r2SCAN meta-GGA predicts that TlScSe₂ (thallium scandium selenide) [R3̄m] has an electronic dielectric constant of 8.95.
r2SCAN meta-GGA gives tetragonal indium sulfide an electronic dielectric constant of 6.35. Experimentally, it has an electronic permittivity of 6.5.
DFT (PBEsol) predicts that Ba₄SnW₂O₁₂ (barium tin tungsten oxide) [R3̄m] has an electronic dielectric constant of 4.80, a minimum optical phonon frequency at q = 0 of 82 cm-1, a highest phonon frequency at Γ with the non-analytical term correction of 857 cm-1 and a mean polar phonon frequency of 124 cm-1.
r2SCAN meta-GGA predicts that CdAtIO₆ [P2₁2₁2₁] has an electronic dielectric constant of 4.56.